Computed values

We ran r²SCAN+rVV10 on a free-standing (110) film of 2 cation layers cut from tetragonal (P42/nmc) ZrO2 (indexed on a 3.6 × 3.6 × 5.2 Å cell, bare, held to its symmetry) (remark: the same calculation in HSE06 missed its lab check; keeps its phase only while its symmetry is held; the k-mesh can miss a band edge) and found that its average bulk-referenced IP of the two surfaces is 7.48 eV.

When a freestanding (100)-oriented cubic Fm-3m HfO<sub>2</sub> thin film with a thickness of 2 cation layers (clean surface, symmetry-constrained) is calculated with HSE06 on r²SCAN+rVV10 geometries (remark: this method missed its lab check; keeps its phase only while its symmetry is held; the k-mesh can miss a band edge), the average bulk-referenced IP of the two surfaces is 9.43 eV.

When a free-standing Hf<sub>0.5</sub>Zr<sub>0.5</sub>O<sub>2</sub> slab (parent phase: polar orthorhombic Pca21, orientation: (001), cation layers: 6) (polar axis c, Hf and Zr in alternate planes, with 1 × (O²⁻ added on the positive face and O²⁻ taken off on the negative face) per 26 Å² cell, faces named by its polarization as cut) is calculated with one-shot HSE06 on r²SCAN+rVV10 orbitals and geometries (remark: not checked against measurements; the film left that phase as it relaxed, and what it became depends on the search; the k-mesh can miss a band edge), the ionization energy (IE) of the surface toward which the polarization points is 8.09 eV, the ionization potential (IP) of the negative polar face is 8.10 eV, the electron affinity (EA) on the face with positive polarisation charge is 2.77 eV, the electron affinity E<sub>vac</sub> − E<sub>C</sub> on the side with negative bound polarization charge is 2.77 eV and the calculated band gap E<sub>g</sub> (counting any surface states) is 5.33 eV.

We ran one-shot HSE06 on r²SCAN+rVV10 orbitals and geometries on an unsupported (0001) slab of corundum-type α-Ga<sub>2</sub>O<sub>3</sub> (space group R-3c) containing 6 cation layers (planes indexed using lattice constants 5.0, 5.0, 13.4 Å, after adsorption of 2 H<sub>2</sub>O on each face of the 22 Å² cell) (remark: not checked against measurements; some molecules are loosely bound and turn easily; sensitive to the arrangement of H; the k-mesh can miss a band edge) and found that its ionisation energy I (mean of top and bottom faces) is 8.13 eV, its mean electron affinity of the two faces is 3.26 eV and its calculated band gap E<sub>g</sub> (counting any surface states) is 4.87 eV.

When a free-standing (110) film of 11 cation layers cut from zinc blende (F-43m) ZnO (indexed on a 4.5 × 4.5 × 4.5 Å cell, bare) is calculated with r²SCAN+rVV10 (remark: not checked against measurements; the k-mesh can miss a band edge), the ionisation energy I (mean of top and bottom faces) is 6.12 eV, the mean electron affinity of the two faces is 4.86 eV and the calculated band gap E<sub>g</sub> (counting any surface states) is 1.27 eV.